The Co_Sc^{0} defect in ScCoBN [P4/nmm] (32-atom supercell, elemental reference states) was studied in r2SCAN (remark: doubtful: it includes the strain energy of another functional's geometry), where its formation enthalpy equals 4.92 eV.
Within HSE06, a (001) film of Mn2Zn5 (about 10 Å thick ({11-23} on the underlying hexagonal axes), with Fe for the outermost Mn) is found to have a calculated E_gap of 0.00 eV.
Within PBEsol, WP4 [C2/c] is found to have a density of states within about 0.2 eV of the Fermi energy of 0.111 states/eV per atom, a G_VRH of 101.1 GPa, a Young's modulus E in the Hill approximation of 248.8 GPa, a ν (Hill average) of 0.231, a polycrystalline longitudinal sound velocity of 6.720 km s⁻¹ and a transverse acoustic velocity vT in polycrystalline form of 3.977 km s⁻¹.
Within PBEsol, CaPtP [P213] is found to have a bulk modulus B of 100 GPa.
Within PBEsol, the Au_i^{0} defect in Zr4AuGa [P4/mcc] (24 atoms per supercell) is found to have a density of states within about 0.4 eV of the Fermi energy of 1.024 states/eV per atom.
Within PBEsol, F substituting for N in δ-WN [P-6m2] (5.56% F) is found to have a density of states within about 0.4 eV of the Fermi energy of 0.455 states/eV per atom.
A thin film exposing the (010) face of Ga3Al2NP4 (~8 Å thick, indexed on the ordered crystal's axes) was studied in LDA, where its E_vac − E_VBM equals 5.72 eV.
the Ca2ZrO4 (010) surface [Pbam] (slab thickness = 14.7 Å) was studied in HSEsol, where its E_vac − E_VBM equals 5.86 eV.
Within PBEsol, Sc4Ni3PtCu4Sn4 [P-43m] is found to have a density of states within about 0.4 eV of the Fermi energy of 0.399 states/eV per atom and an energy relative to the composition-weighted average of ScPtCuSn and ScNiCuSn in their F-43m forms of 3.157 meV atom⁻¹.
The Ta_Nb defect (site 1 of 2) in ordered Nb2W2.5Mo0.5 [P4/mmm] (12.5% Ta doping) was studied in PBEsol, where its density of states within about 0.4 eV of the Fermi energy equals 0.561 states/eV per atom.
Within SCAN, In2TeS4 [I4/m] is found to have a calculated maximum gap around the Fermi energy of 1.759 eV and a calculated energy of the lowest unoccupied state relative to the highest occupied state of 1.759 eV.
The V_O^{0} defect (site 2 of 3) in NaSrTa2O6 [Cmmm] (30 atoms per supercell) was studied in r2SCAN, where its density of states within about 0.4 eV of the Fermi energy equals 0.223 states/eV per atom.
Within HSE06, the Sn_Hf defect in HfZrNbN3 [P-6m2] (1-in-8 replacement) is found to have a substitution energy E_sub of 6.55 eV.
Within HSE06, a neutral Ti-on-Ga antisite in Ti3Ir2Ga3 [P-62m] (24-atom cell, from the pure elements) (remark: doubtful: it includes the strain energy of another functional's geometry) is found to have a formation enthalpy of 1.22 eV.
Within HSEsol, the WTiO4 (100) surface [P21212] (slab thickness = 9.3 Å) is found to have a calculated direct gap Eg,dir of 0.980 eV.
Within LDA, potassium chromium disulfide [P-3m1] is found to have a largest atomic spin magnetic moment of 2.938 μB. Experimentally, KCrS2 (R-3m) has an ordered moment of 3.04 μB (for Cr, powder neutron diffraction).